First-principles data

trigonal AuInO<sub>2</sub> (P3m1, no. 156)
functional: PBEsol
density of electronic states g(E) within roughly 0.2 eV on either side of the Fermi level: 0.394 states/eV per atom
mean carrier speed at the Fermi energy: 2.607 10⁵ m/s